1. monoclinic HfO2 (P21/c), interstitial F next to interstitial H, charge +1, spin 1/2, about C1 symmetry, nucleus: H with 1 O at 0.97 Å and 1 Hf at 2.41 Å, part of the defect, 4.39 Å from the atom with the most spin: HSE06 isotropic component of the ¹H hyperfine tensor 0.14 MHz, electron–nuclear dipolar coupling A$_{dip}$ of ¹H (A∥ = A$_{iso}$ + 2A_dip) 0.83 MHz, N↑ − N↓ in the atom's Voronoi cell 0.000 electrons
2. theta-aluminum(III) oxide, H interstitial defect, charge 0, spin 1/2, about Cs symmetry, nucleus: H with 1 O at 1.52 Å, part of the defect and with the most spin: HSE06 (remark: this charge is never the stable one) isotropic component of the ¹H hyperfine tensor 950 MHz, electron–nuclear dipolar coupling A$_{dip}$ of ¹H (A∥ = A$_{iso}$ + 2A_dip) 8.05 MHz, N↑ − N↓ in the atom's Voronoi cell 0.540 electrons, atomic s spin population ρ$_{s}$ (PAW sphere) 0.248 electrons, PAW-sphere p spin population of the atom 0.008 electrons
3. monoclinic zirconium(IV) oxide, C–H complex (C$_{O}$–H$_{i}$), charge 0, spin 1/2, on the O site with 3 Zr at a mean 2.09 Å, about C1 symmetry, nucleus: H with 1 C at 1.10 Å and 1 Zr at 2.25 Å, part of the defect, 1.1 Å from the atom with the most spin: DD-PBE0 on HSE06 geometries (remark: this charge is never the stable one) isotropic component of the ¹H hyperfine tensor -35.7 MHz, electron–nuclear dipolar coupling A$_{dip}$ of ¹H (A∥ = A$_{iso}$ + 2A_dip) -15.8 MHz, N↑ − N↓ in the atom's Voronoi cell 0.064 electrons
4. sinoite (disilicon dinitride oxide), B–H complex (B$_{Si}$–H$_{i}$), charge +1, spin 1/2, about C1 symmetry, nucleus: H with 1 N at 1.03 Å, part of the defect, 3.07 Å from the atom with the most spin: DD-PBE0 on HSE06 geometries isotropic component of the ¹H hyperfine tensor 0.23 MHz, electron–nuclear dipolar coupling A$_{dip}$ of ¹H (A∥ = A$_{iso}$ + 2A_dip) 1.99 MHz, N↑ − N↓ in the atom's Voronoi cell 0.000 electrons
5. aluminium nitride, vacancy–H complex (V$_{N}$–H$_{i}$), charge -1, spin 1/2, about C1 symmetry, nucleus: H with 2 Al at 1.64 to 1.65 Å, part of the defect, 3.28 Å from the atom with the most spin: HSE06 isotropic component of the ¹H hyperfine tensor -3.31 MHz, electron–nuclear dipolar coupling A$_{dip}$ of ¹H (A∥ = A$_{iso}$ + 2A_dip) -2.94 MHz, N↑ − N↓ in the atom's Voronoi cell 0.036 electrons, atomic s spin population ρ$_{s}$ (PAW sphere) -0.001 electrons
6. diamond cubic Si (Fd-3m), Au on Si's site next to interstitial H, charge 0, spin 1, about Cs symmetry, nucleus: H with 1 Si at 1.69 Å and 1 Au at 1.71 Å, part of the defect, 1.71 Å from the atom with the most spin: PBEsol on HSE06 geometries (remark: the ground state is unsure) isotropic component of the ¹H hyperfine tensor -5.87 MHz, electron–nuclear dipolar coupling A$_{dip}$ of ¹H (A∥ = A$_{iso}$ + 2A_dip) 1.08 MHz, N↑ − N↓ in the atom's Voronoi cell 0.045 electrons
7. 4H-carborundum (P6$_{3}$mc), Cl–H complex (Cl$_{C}$–H$_{i}$), 4H polytype, charge +1, spin 1/2, on the quasi-cubic site of C, about C1 symmetry, nucleus: H with 1 Si at 1.47 Å, part of the defect, 5.31 Å from the atom with the most spin: r2SCAN on HSE06 geometries isotropic component of the ¹H hyperfine tensor 5.87 MHz, electron–nuclear dipolar coupling A$_{dip}$ of ¹H (A∥ = A$_{iso}$ + 2A_dip) 0.29 MHz, N↑ − N↓ in the atom's Voronoi cell 0.003 electrons